Simulation summary

We ran CCSD(T)//ωB97X-D3(BJ) on the gas-phase ion-pair formation e⁻ + PCl2Br → PCl2⁺ + Br⁻ + e⁻ (remark: not checked against measurements) and found that its Eth (thermochemical, 0 K) is 7.89 eV.